We ran RPBE//r2SCAN+rVV10 on the reaction Br* + H* → HBr(g) (recombinative desorption) at two top atoms that surface each other across a trough (Si-Br and Si-H) on otherwise H-saturated Si(110) (surface cell area 1.25 nm²) (remark: not checked against measurements) and found that its E_rxn to fully separated products is 2.62 eV, its reaction energy with products still adsorbed is 2.62 eV and its energy cost of desorbing the gaseous product from the surface is 0.00 eV.
When an O atom (neighbours Zn at 1.85 Å (which has 3 O), Zn at 1.91 Å (4 O), In at 2.17 Å (5 O); 2.7 Å from the defect) with the most spin in its sphere at interstitial H (charge 0; as H on metal; nearest metals Zn at 1.7 Å, Ga at 2.0 Å, Zn at 3.3 Å, Zn at 3.7 Å and In at 3.7 Å) in amorphous InGaZnO4 of low density (4.75 g/cm³) is calculated with HSE06 on r2SCAN geometries (remark: a learned potential made the glass; the structure isn't a minimum in HSE06; this form is never the stable one in HSE06), the N_s↑ − N_s↓ in the atom's PAW sphere is 0.006 electrons and the α minus β p-electron population in the atom's PAW sphere is 0.254 electrons.